{"formula": "Mg2Al2Se4S", "sg": "P-3m1", "case": "(0001) surface", "xc": "r2SCAN+rVV10", "ionization potential [eV]": 5.21}
{"formula": "Gd2Si4CN6", "sg": "P21/c", "case": "(010) surface", "xc": "r²SCAN", "ionization potential [eV]": 3.55}
{"formula": "Na₄CuTeO₆", "sg": "C2/c, monoclinic", "case": "(11-1) surface plane", "xc": "r²SCAN", "ionization potential [eV]": 4.01}
{"formula": "scheelite zirconium orthogermanate", "case": "(001) surface plane", "xc": "r2SCAN+rVV10", "ionization potential [eV]": 7.85}
{"formula": "ordered MgSe₀.₅S₀.₅", "sg": "P-4m2, tetragonal", "case": "(112) surface plane", "xc": "r²SCAN", "ionization potential [eV]": 6.45}
{"formula": "Al2SeO6", "sg": "Pnnm", "case": "(101) surface", "xc": "r²SCAN", "ionization potential [eV]": 7.93}
{"formula": "Ag2SiSe3", "sg": "Cmc21", "case": "(100) surface", "xc": "r²SCAN", "ionization potential [eV]": 5.67}
{"formula": "barium hexafluorostannate", "sg": "R-3, rhombohedral", "case": "(11-20) surface plane", "xc": "r²SCAN", "ionization potential [eV]": 9.69}
{"formula": "Ni2Mn3O8", "sg": "R-3m", "case": "(0001) surface", "xc": "r2SCAN+U", "ionization potential [eV]": 5.49}
{"formula": "CaSn₃Te₄", "sg": "R-3m, rhombohedral", "case": "(01-18) surface plane", "xc": "r2SCAN+rVV10", "ionization potential [eV]": 4.29}
{"formula": "Rb2Zn3F8", "sg": "C2/m", "case": "(31-1) surface", "xc": "r2SCAN+rVV10", "ionization potential [eV]": 7.51}
{"formula": "Cs₂RbYCl₆", "sg": "Fm-3m, cubic", "case": "(110) surface plane", "xc": "r²SCAN", "ionization potential [eV]": 6.89}
{"formula": "SrAu2Se2", "sg": "I41/amd", "case": "(110) surface", "xc": "r²SCAN", "ionization potential [eV]": 5.62}
{"formula": "LaAuS₂", "sg": "Pbcm, orthorhombic", "case": "(110) surface plane", "xc": "r²SCAN", "ionization potential [eV]": 5.70}
{"formula": "Ga2S3", "sg": "P-3m1", "case": "(0001) surface", "xc": "r2SCAN+rVV10", "ionization potential [eV]": 6.86}
{"formula": "zinc-blende beryllium selenide", "case": "(110) surface plane", "xc": "r2SCAN+rVV10", "ionization potential [eV]": 6.22}
{"formula": "orthorhombic-I HfO2", "sg": "Pbca", "case": "(121) surface", "xc": "r²SCAN", "ionization potential [eV]": 7.05}
{"formula": "ordered Ge₀.₂₅Si₀.₇₅O₂", "sg": "P3₂21, trigonal", "case": "(10-10) surface plane", "xc": "r²SCAN", "ionization potential [eV]": 8.05}
{"formula": "Ba₈La₁₅TiO₃₂", "sg": "C2/m, monoclinic", "case": "(20-1) surface plane", "xc": "r²SCAN", "ionization potential [eV]": 2.23}
{"formula": "PbGeS₂", "sg": "P2₁/c, monoclinic", "case": "(010) surface plane", "xc": "r²SCAN", "ionization potential [eV]": 4.91}
{"formula": "Al₄SiO₈", "sg": "C2/m, monoclinic", "case": "(20-1) surface plane", "xc": "r²SCAN", "ionization potential [eV]": 8.50}
{"formula": "RhSbSe", "sg": "P2₁3, cubic", "case": "(100) surface plane", "xc": "r²SCAN", "ionization potential [eV]": 5.01}
{"formula": "Zn₃Ga₂Se₆", "sg": "C2, monoclinic", "case": "(10-2) surface plane", "xc": "r2SCAN+rVV10", "ionization potential [eV]": 5.86}
{"formula": "Na₂Zn₃F₈", "sg": "C2/m, monoclinic", "case": "(100) surface plane", "xc": "r²SCAN", "ionization potential [eV]": 6.35}